{"formula": "SiO₂/Si(001) interface (model 3)", "case": "Si dangling bond (backed by three Si, a model of the Pb1 centre) near the interface, 1.1 Å into the Si from interface 1", "xc": "TASK", "remark": "one site in one model; one charge is only metastable; the same calculation in HSE06 failed its lab check", "E(+1/0) − E_V, with E_V of Si [eV]": -0.20}